Formula  Symmetry  System  Theory  Density of states within about 0.4 eV of the Fermi level [states/eV per atom]
hexagonal HfIrGe  P63mc  neutral Hf antisite on the Ge site, calculated in a cell of 36 atoms  DFT (PBEsol)  0.531